First-principles data

compound & case & functional & remark & O 1s binding-energy shift excluding final-state relaxation, relative to O coordinated to 2 H in gaseous H$_{2}$O [eV] \\
\hline
La$_{2}$O$_{3}$(0001) (hexagonal, hydroxylated, 10.0 OH/nm²) & O atom (in CH4AlO; bonded to H and Al, and to La of the surface; accepting 2 H bonds from O) of the adsorbed product of the step O-AlMe2* + H2O → O-AlMe(OH)* + CH4 (earlier: AlMe3 monomer binds at O-H and loses Me as CH4), surface coverage 0.83 nm⁻² & r2SCAN ΔSCF on r2SCAN+rVV10 geometries & not checked against measurements; one of several forms of this termination; the surface is metastable, as it has a lower form; the product may have lower forms & -1.31 \\